Computed values

Calculations on Ba$_{3}$In$_{2}$WO$_{9}$ (P$\bar{3}$m1) with DFT-r2SCAN yield an enthalpy of formation of -2.6 eV atom⁻¹.
With DFT-r2SCAN, we obtain for Nb$_{2}$WO$_{8}$ (Cm) (nonmagnetic calculation) an enthalpy of formation of -2.6 eV atom⁻¹.
Calculations on LiMnBi (P4/nmm) with r²SCAN+rVV10 yield an enthalpy of formation of -0.3 eV atom⁻¹.
Calculations on Ba3TiO5 (I4/mcm) with r²SCAN+rVV10 yield an enthalpy of formation of -3.2 eV atom⁻¹.